Simulation summary

At the DFT (PBEsol) level, GaAl6Sb4As3 (R3m) ((0001) biaxial strain, ε = -1.5%) shows a calculated direct band gap of 0.301 eV.